When Ag$_3$Ni [P4/mmm, no. 123] is calculated with EAM (force field), the G$_{VRH}$ is 36.08 GPa, the Hill-averaged Young's modulus is 97.64 GPa, the elastic stiffness c11 is 174.3 GPa, the elastic stiffness c12 is 65.05 GPa, the elastic stiffness c13 is 97.55 GPa and the elastic stiffness c33 is 130.0 GPa.